First-principles data

Calculations on AuAgIn4 (#10) (constrained to the AuAgSn4 lattice) with GGA-PBEsol yield a density of electronic states g(E) within roughly 0.2 eV on either side of the Fermi level of 0.380 states/eV per atom.
Calculations on SnGe4Si (#44) (at 3 GPa) with r²SCAN (remark: without LO-TO splitting) yield a highest-frequency Γ mode without LO–TO splitting of 392 cm⁻¹.
Calculations on ScCu4In (#216) (+0.8% uniaxial strain parallel to [001]) with r²SCAN yield a density of electronic states g(E) within roughly 0.2 eV on either side of the Fermi level of 0.098 states/eV per atom, a ΔE vs. the undeformed cell of 0.417 meV per atom and a uniaxial stress σ (positive in tension) of 1.168 GPa.
Calculations on HfTiCSi (#31) with PET-MAD-S 1.6 (machine-learned potential) (remark: doubtful: it relaxed to a cell whose proportions differ from the given one's by over 8%; without LO-TO splitting) yield a highest-frequency Γ mode without LO–TO splitting of 615 cm⁻¹.
Calculations on Ca4AsSeSCl (I-4m2) (+0.5% uniaxial strain along [100]) with r²SCAN yield a ΔE vs. the undeformed cell of 0.212 meV per atom and a uniaxial stress σ (positive in tension) of 0.534 GPa.
With r²SCAN, we obtain for Ba2LuPO6 (Fm-3m) a volume per atom of 12.6 Å^3/atom.
With PET-OMat-S+D3(BJ) (machine-learned potential), we obtain for ordered Ga0.4Al0.6As (#160) (remark: without LO-TO splitting) a highest-frequency Γ mode without LO–TO splitting of 383 cm⁻¹.
With MACE-MPA-0 (machine-learned potential), we obtain for CdAg2TiS4 (#82) a formation enthalpy of -0.65 eV per atom.